Within rev-vdW-DF2, MoGeO2 (space group P3m1) (on the lattice of MoSnO2) is found to have a reflectance at 589 nm of 73.27 %, a refractive index at 589 nm of 1.225, an extinction coefficient at 589 nm of 3.657, a refractive index at 193 nm of 2.386 and an extinction coefficient at 193 nm of 1.425. Within DFT-PBEsol, Ta3Nb5 (space group R32, #155) is found to have a reflectance at 589 nm of 64.92 %, a refractive index at 589 nm of 3.195, an extinction coefficient at 589 nm of 4.340, a refractive index at 193 nm of 1.316 and an extinction coefficient at 193 nm of 3.052. Within DFT-r2SCAN, SrCoHgGa2 (space group P4/mmm, #123) is found to have a reflectance at 589 nm of 54.42 %, an extinction coefficient at 589 nm of 3.064, a refractive index at 193 nm of 1.006 and an extinction coefficient at 193 nm of 1.814. Pb2Sn2STe3 (space group P4/mmm, #123) was studied in DFT-PBEsol, where its reflectance at 589 nm equals 68.39 %, its refractive index at 589 nm equals 4.209, its extinction coefficient at 589 nm equals 5.111, its refractive index at 193 nm equals 1.290 and its extinction coefficient at 193 nm equals 1.857. Within mBJ, zinc oxide (space group P3m1, #156) (uniaxially strained by +2.4% along [11-20]) is found to have a reflectance at 589 nm of 8.448 %, a refractive index at 589 nm of 1.819, an extinction coefficient at 589 nm of 0.000, a refractive index at 193 nm of 1.801 and an extinction coefficient at 193 nm of 0.243. Measurements on unstrained ZnO (P63mc) find a refractive index of 2.02 (average, white pigment). pyrite-type zinc peroxide (uniaxially strained by +2% along [110]) was studied in DFT-r2SCAN, where its reflectance at 589 nm equals 11.12 %, its refractive index at 589 nm equals 2.000, its extinction coefficient at 589 nm equals 0.000, its refractive index at 193 nm equals 2.428 and its extinction coefficient at 193 nm equals 0.328. Within DFT-r2SCAN, Hf3Ta2WN6 (space group P3m1, #156) (uniaxially strained by +3% along [11-20]) (remark: doubtful: two programs disagree under PBEsol) is found to have a reflectance at 589 nm of 40.58 %, an extinction coefficient at 589 nm of 2.073 and an extinction coefficient at 193 nm of 1.573. Ca4Al2Ge2AsP (space group Pm, #6) was studied in DFT-PBEsol, where its reflectance at 589 nm equals 43.08 %, its refractive index at 589 nm equals 4.254, its refractive index at 193 nm equals 0.997 and its extinction coefficient at 193 nm equals 1.929. Within rev-vdW-DF2, Ti3S2SeTe3 (space group R3, #146) is found to have a reflectance at 589 nm of 44.30 %, a refractive index at 589 nm of 2.875, an extinction coefficient at 589 nm of 2.373, a refractive index at 193 nm of 1.466 and an extinction coefficient at 193 nm of 1.392. Al4GaN4As (space group I-4m2, #119) (uniaxial strain ∥ [001]: +3%, transverse dimensions constant) was studied in MVS (remark: doubtful), where its reflectance at 589 nm equals 5.999 %, its refractive index at 589 nm equals 1.617 and its extinction coefficient at 589 nm equals 0.180. Within SG4, VMo3 (space group Fm-3m, #225) (at a pressure of 7.5 GPa) is found to have a reflectance at 589 nm of 61.37 %, a refractive index at 589 nm of 3.951, an extinction coefficient at 589 nm of 4.050, a refractive index at 193 nm of 0.843 and an extinction coefficient at 193 nm of 3.229. Within rev-vdW-DF2, chromium disulfide (space group Fmm2, #42) (at the lattice parameters of VS2) is found to have a reflectance at 589 nm of 55.05 %, a refractive index at 589 nm of 3.011, an extinction coefficient at 589 nm of 3.272, a refractive index at 193 nm of 0.932 and an extinction coefficient at 193 nm of 1.597. Ba2YZrO6 (space group C2/m) was studied in DFT-r2SCAN, where its reflectance at 589 nm equals 5.780 %, its refractive index at 589 nm equals 1.630, its extinction coefficient at 589 nm equals 0.056, its refractive index at 193 nm equals 2.665 and its extinction coefficient at 193 nm equals 0.871. AgInS (space group Ima2, #46) was studied in r²SCAN+D3(BJ), where its reflectance at 589 nm equals 40.68 %, its refractive index at 589 nm equals 3.212, its extinction coefficient at 589 nm equals 1.980, its refractive index at 193 nm equals 1.423 and its extinction coefficient at 193 nm equals 1.692. MnZn12 (space group Im-3, #204) was studied in DFT-r2SCAN, where its reflectance at 589 nm equals 80.15 %, its refractive index at 589 nm equals 2.188, its extinction coefficient at 589 nm equals 5.825, its refractive index at 193 nm equals 0.345 and its extinction coefficient at 193 nm equals 1.814. Within HSE06+BSE, MgSiO3 post-perovskite (space group Cmcm) (-2% biaxial strain in the (001) plane) is found to have a reflectance at 589 nm of 8.557 % and a refractive index at 589 nm of 1.827. Measurements on unstrained MgSiO3 (clinoenstatite, P21/c) find a refractive index of 1.66 (at 589 nm). Sn5SSe4 (space group C2/m, #12) (at a pressure of 1.5 GPa) was studied in DFT-PBEsol, where its reflectance at 589 nm equals 65.78 %, its refractive index at 589 nm equals 4.761, its extinction coefficient at 589 nm equals 4.739, its refractive index at 193 nm equals 1.116 and its extinction coefficient at 193 nm equals 1.660. Within DFT-r2SCAN, Pd3Sn (space group P63/mmc, #194) is found to have a reflectance at 589 nm of 63.16 %, a refractive index at 589 nm of 2.526, an extinction coefficient at 589 nm of 3.872, a refractive index at 193 nm of 1.508 and an extinction coefficient at 193 nm of 1.686. Within DFT-PBEsol, cadmium oxide (space group P3m1, #156) is found to have a reflectance at 589 nm of 15.26 %, a refractive index at 589 nm of 2.043, an extinction coefficient at 589 nm of 0.620, a refractive index at 193 nm of 1.771 and an extinction coefficient at 193 nm of 0.629. Measurements on CdO (Fm-3m) find a refractive index of 2.55 (at 589 nm). LiNbO3-type zinc metagermanate was studied in HSE06+BSE, where its reflectance at 589 nm equals 12.37 % and its refractive index at 589 nm equals 2.085. Within DFT-r2SCAN, Nb2RuPd3Si4 (space group P-4m2) (at 15 GPa) is found to have a reflectance at 589 nm of 54.92 %, a refractive index at 589 nm of 3.880, an extinction coefficient at 589 nm of 3.258, a refractive index at 193 nm of 1.884 and an extinction coefficient at 193 nm of 2.039. Within DFT-r2SCAN, Cu4Al (space group P213, #198) (+2% (001) biaxial strain) is found to have a reflectance at 589 nm of 66.52 %, a refractive index at 589 nm of 2.397, an extinction coefficient at 589 nm of 4.135, a refractive index at 193 nm of 1.090 and an extinction coefficient at 193 nm of 1.742. Sr2ZrO2S2 (space group I4/mmm) was studied in HSE06+BSE, where its reflectance at 589 nm equals 17.19 % and its refractive index at 589 nm equals 2.417. Within DFT-r2SCAN, InGaB4 (space group Immm, #71) is found to have a reflectance at 589 nm of 89.15 %, a refractive index at 589 nm of 0.914, an extinction coefficient at 589 nm of 5.481, a refractive index at 193 nm of 2.466 and an extinction coefficient at 193 nm of 1.978.